crystal  space group  system  theory  remark  result
AlMgNY2  P4/mmm  neutral vacant Y site, supercell size: 30 atoms  r²SCAN  -  mean outward relaxation of the nearest neighbours around the defect 0.136 Å; largest host-atom relaxation distance 0.346 Å
GeTi2  P-62m  -  r²SCAN+rVV10  doubtful: it includes the strain energy of another functional's geometry  E_form -0.68 eV/atom